Simulation summary

formula; system; method; bond length from Cu to the ligand's sulfuryl O [Å]; shortest Cu–O(water) distance [Å]; Cu–H2O bond length (max) [Å]
[Cu(CH3O3S)(H2O)5]+ in aqueous media; "octahedral, doublet, ligand bound by 1 sulfuryl O; ligand, in any protonation state: methanesulfonate"; B3LYP-D4/C-PCM with no outer waters; 2.016; 2.024; 2.333